[GGA-PBE] NaFe2S4 (P2/m, monoclinic): DOS within ~0.2 eV of EF = 0.736 states/eV per atom, spin polarization near the Fermi level = -95.06 %, largest atomic spin magnetic moment = 1.378 Bohr magnetons
[DFT-LDA] MgSiN2 (R3m), +1.5% biaxial strain in the (0001) plane: V/N = 10.8 Å³/atom
[PBE0@PBE] WMoS3Te (P3m1), +3% biaxial strain in the (0001) plane, other dimensions held: computed band gap = 1.18 eV
[PET-OMAD-S (machine-learned potential)] ScInAlN3 (Cm), -3.6% biaxial strain in the (001) plane: E(ε) − E(0) = 28.11 meV atom⁻¹, direction-averaged in-plane stress σip (positive for tension) = -9.936 GPa